Simulation summary

Calculations on an O atom (bonded to 2 Ga and 2 Zn; 3.77 Å from the defect) at an O vacancy holding one H (charge -1; as H on metal; the missing O was bonded to 2 In, 1 Ga and 1 Zn; nearest metals Zn at 1.8 Å, In at 1.8 Å, Ga at 1.9 Å, In at 2.7 Å and Ga at 3.3 Å) in melt-quenched amorphous InGaZnO$_{4}$ (quench rate 270 K/ps) with r²SCAN (remark: not checked against measurements; a learned potential made the glass; it may ionize in a larger cell; metals trap two of the electrons, and in HSE06 such forms are almost never as stable as charge +1; includes a lasting rearrangement of the glass; without the cell's charged background, about 0.2 eV higher per unit of positive charge; with the core hole its sign may differ) yield an initial-state ΔBE(O 1s) vs. the O mean in the defect-free film of 0.24 eV and a ΔE$_{B}$(O 1s, initial state) with respect to the same site in the defect-free cell of -0.15 eV.